## gas-phase DEA channel SbH2(SH) + e⁻ → SbH2 + SH⁻
r²SCAN-D4//ωB97X-D3(BJ) results
remark: not checked against measurements
reaction threshold energy from thermochemistry at 0 K: 0.24 eV

## Ni–Kr pair (neutral atoms, isolated), lowest-energy state found, classical scattering from the repulsive branch, as a function of c.m. collision energy
scalar-relativistic r²SCAN results
remark: not checked against measurements
diffusion cross section at 100 eV: 3.68 Å²
diffusion cross section at 300 eV: 2.34 Å²
diffusion cross section at 1000 eV: 1.33 Å²
diffusion cross section at 3000 eV: 0.678 Å²

## a-InGaO (In:Ga = 2:1), O atom (bonded to 2 In and 2 Ga; to 1 In and 2 Ga without the defect; 2.85 Å from the defect) at an O vacancy holding one H (charge -1; as H on metal; the missing O was bonded to 2 In and 1 Ga; nearest metals In at 1.4 Å, In at 1.9 Å, Ga at 2.2 Å, In at 3.4 Å and In at 3.4 Å)
HSE06 on r²SCAN geometries results
remark: such values missed their lab check; a learned potential made the glass; metals trap two of the electrons, and in HSE06 such forms are almost never as stable as charge +1
¹⁷O quadrupole coupling C_Q (eQV_zz/h): 2.52 MHz

## α-quartz silica in P3221, (O(i) + C(Si)) complex, charge 0, atom: C with 4 O at 1.38 to 1.41 Å, part of the defect
HSE06 ΔSCF on r²SCAN geometries results
remark: such values missed their lab check
C 1s core-level binding energy shift relative to substitutional C on the Si site in charge state 0: -0.53 eV

## adsorbed SiHF3 on Si-terminated Mo3Si(110)
detailed balance with unit sticking on r²SCAN+rVV10//rev-vdW-DF2 results
remark: the same calculation in rev-vdW-DF2 missed its lab check on binding energies
base-10 logarithm of the desorption rate constant in s⁻¹ at 200 °C: 7.0
base-10 logarithm of the desorption rate constant in s⁻¹ at 300 °C: 8.7
base-10 logarithm of the desorption rate constant in s⁻¹ at 400 °C: 9.8

## hydroxylated m-HfO2(-111) surface (OH coverage: 2.3 nm⁻² terminal, 2.3 nm⁻² bridging), band of the skeletal bend at C bonded to C and three F (mixed with the skeletal bend at C bonded to C and two O; the highest in wavenumber of 4 such; one mode per cell) at the reacting site after the step OH* + CF3COOH → O2CCF3* + H2O, supercell cross-section 1.3 nm²
rev-vdW-DF2 results
remark: such values missed their lab check in r2SCAN+rVV10; the product may have lower forms
vibrational frequency in the harmonic approximation: 695 1/cm

## adsorbate-free Mo(110), C atom (in C4F4; bonded to 2 F and C, and to Mo of the surface) of reacted hexafluorobutadiene (split into C4F4 (on Mo) and 2 × F (on Mo)), surface coverage 0.89 nm⁻²
r²SCAN ΔSCF on r²SCAN+rVV10 geometries results
remark: not checked against measurements; other products may be lower
C 1s XPS chemical shift vs. C bonded to 2 F and C in C4F6 vapor with the adsorbate-free substrate's work function added: -4.33 eV
ΔBE_initial(C 1s) vs C bonded to 2 F and C in gas-phase C4F6 (adsorbate-free surface WF added): -1.18 eV
final-state contribution to the C 1s core-level shift relative to C bonded to 2 F and C in gas-phase C4F6 after adding the work function of the adsorbate-free surface: -3.15 eV

## O vacancy with added H near the interface of SiO2 on the polar faces of 4H-SiC, 0.9 Å into a-SiO2 from interface 1, SiO2/4H-SiC(0001) (Si face)
DFT-HSE06 results
remark: one site in one model; the passivant doesn't stay bonded at the defect
total spin magnetic moment (q = -1): 0.00 μB
nearest-neighbor distance of the H atom, to Si, charge state -1: 1.463 Å
q_IAO(H), charge state -1: -0.10 e

## dissociative attachment process e + SiCl3(NH2) → Cl + SiCl2(NH2)⁻ in the gas phase
PBE0-D3(BJ)//ωB97X-D3(BJ) results
remark: not checked against measurements
reaction threshold energy from thermochemistry at 0 K: 2.54 eV

## gas-phase reaction Pt(CO)3(SMe2) → Pt(CO)3 + Me2S
ωB97M(2)//PBE0-D3(BJ) results
remark: not checked against measurements
bond dissociation enthalpy at 298 K: 48.3 kJ/mol

## SiH3N(CH3)2* → SiH2N(CH3)2* + H* on the Si-terminated Mo5Si3(110) surface
rev-vdW-DF2 results
remark: not checked against measurements
ΔE of reaction with adsorbates at infinite separation: -0.70 eV

## amorphous InGaZnO4 with a surface OH density of 6.9 nm⁻², intact adsorbed RuO4, surface coverage 0.86 nm⁻²
r²SCAN on r²SCAN+rVV10 geometries results
remark: one small patch, and a learned potential made the glass; the surface is metastable, as it has a lower form
change in vacuum level on adsorption (after minus before): 0.02 eV

## NiSi(010) (clean surface, Pnma indexing, b = shortest axis), N atom (bonded to H and 2 C, and to Si of the surface) of intact adsorbed HNMe2, surface coverage 0.89 nm⁻²
RPBE ΔSCF on r²SCAN+rVV10 geometries results
remark: not checked against measurements; the thin slab distorts; the surface is metastable, as it has a lower form
core-level N 1s binding-energy shift (relative to N bonded to H and 2 C in gaseous HNMe2, after adding the adsorbate-free surface's work function): 0.72 eV

## interstitial H in amorphous In-Ga-Zn oxide (In:Ga:Zn = 2:1:3), mean over 5 sites with 3 Zn around the hydroxyl's O
DFT-HSE06 results
remark: a learned potential made the glass; not checked against measurements
lowest one-hop O–O proton transfer barrier, q = +1: 0.54 eV

## W(CO)6 adsorbate on a clean TiSi2(001) substrate (C54 phase), molecular adsorption, coverage 0.64 nm⁻²
rev-vdW-DF2 results
remark: not checked against measurements; the thin slab distorts; the surface is metastable, as it has a lower form; at best metastable, as a reacted form is lower in r2SCAN+rVV10
adsorption energy (negative if bound): -2.86 eV

## simulation model 2 of a non-crystalline SiO2 layer over non-crystalline InGaZnO4, Si atom (bonded to 1 H at 1.47 Å and 3 O at 1.61 to 1.64 Å; bonded to the added H; 3.4 Å into the amorphous SiO2 from the interface) at an O vacancy with added H (charge +1; 2.8 Å into the amorphous SiO2 from the interface) in a stack
r²SCAN ΔSCF on HSE06 geometries results
remark: atoms' shifts narrowly missed their lab check; one small model of the interface; atoms move off their sites; the frozen core made Si's shifts 12% too large in test molecules
Si 2p chemical shift from the average binding energy in the bulk-like region of the amorphous SiO2 in the absence of the defect: -0.18 eV

## TiN(111) covered by 2/3 ML O + 1/3 ML OH, both on the N sites that continue the bulk lattice, N atom (bonded to 2 H, and to Ti of the surface) of intact adsorbed NH2, surface coverage 1.08 nm⁻²
RPBE ΔSCF on r²SCAN+rVV10 geometries results
remark: not checked against measurements; an idealized termination; at best metastable, as a reacted form is lower; a bond of the surface opens; the hole is probably overscreened in this small cell
nitrogen 1s core-electron binding energy shift (ΔCEBE) from N bonded to 3 H in gaseous NH3, after addition of the work function of the surface without adsorbate: -3.43 eV

## alpha-alumina, Cr(Al), charge 0, spin 3/2, about C3 symmetry, nucleus: Cr with 6 O at 1.94 to 1.99 Å, part of the defect and with the most spin
r²SCAN on HSE06 geometries results
remark: transition-metal guests' couplings missed their lab check; the orbital term is left out, and may be large; in a test radical the isotropic part was over 25% off the all-electron value
A_iso(⁵³Cr): 27.3 MHz
b(⁵³Cr) (hyperfine convention A∥ = a_iso + 2b): -0.22 MHz

## non-crystalline In–Ga–Zn oxide with [In]:[Ga]:[Zn] = 5:1:6, O atom (bonded to 2 In and 2 Zn; 3.05 Å from the defect) at an O vacancy (charge 0; the missing O was bonded to 2 In and 1 Ga; nearest metals Ga at 1.5 Å, In at 1.8 Å, Zn at 3.2 Å, In at 3.3 Å and Zn at 3.4 Å)
HSE06 on r²SCAN geometries results
remark: such values missed their lab check; a learned potential made the glass; includes a lasting rearrangement of the glass
¹⁷O quadrupole coupling C_Q (eQV_zz/h): 2.09 MHz

## non-crystalline In–Ga–Zn oxide with [In]:[Ga]:[Zn] = 1:3:6, Ga atom (neighbours O at 1.81, 1.81 and 1.89 Å; nearest metal Zn at 2.68 Å; 1.83 Å from the defect) with the most spin in its sphere at an O vacancy (charge +1; the missing O was bonded to 2 Ga and 2 Zn; nearest metals Ga at 1.8 Å, Zn at 2.2 Å, Zn at 2.4 Å, Ga at 3.0 Å and Zn at 3.1 Å)
LAK on r²SCAN geometries results
remark: a learned potential made the glass; it may ionize in a larger cell; this form is never the stable one in HSE06
l = 0 component of the spin population in the atom's PAW augmentation sphere: 0.093 electrons
p-orbital spin population in the atom's PAW sphere: 0.098 electrons
local d spin magnetization in the PAW sphere: 0.007 electrons

## Cl–Os pair (neutral atoms, isolated), lowest state found, V(r)/(Z_1Z_2e²/4πε_0r)
scalar-relativistic r²SCAN results
remark: not checked against measurements; lacks spin-orbit coupling, which matters here
Coulomb screening factor for atoms 1.6 Å apart: 0.000330
Coulomb screening factor for atoms 1.8 Å apart: -0.000163
Coulomb screening factor for atoms 2 Å apart: -0.000373

## polar o-phase (Pca21) ZrO2 (011) film with 8 layers of metal ions and vacuum on both sides, polarization along c, per 38 Å² cell: 3 H2O on each side, 1 H⁺ removed from the positive side and added to the negative side
r²SCAN+rVV10 results
remark: not checked against measurements
effective coordination number (ECoN) of cation layer 7 from the positive polar face: 6.7
effective coordination number (ECoN) of cation layer 8 from the positive polar face: 6.3

## Na–Si pair (neutral atoms, isolated), pair energy minus the sum of the isolated-atom energies, lowest state found
scalar-relativistic ωB97M-V results
remark: not checked against measurements
potential energy of interaction with the atoms 0.8 Å apart: 94.80 eV
potential energy of interaction with the atoms 0.9 Å apart: 58.91 eV
potential energy of interaction with the atoms 1 Å apart: 38.26 eV
potential energy of interaction with the atoms 1.1 Å apart: 25.92 eV
potential energy of interaction with the atoms 1.2 Å apart: 18.21 eV
potential energy of interaction with the atoms 1.3 Å apart: 13.16 eV

## decomposition of surface-bound CH3CNHCH to surface-bound CH3CNHC and hydrogen adatom on Ru(0001)
RPBE//rev-vdW-DF2 results
remark: not checked against measurements
ΔE of reaction with adsorbates at infinite separation: -0.04 eV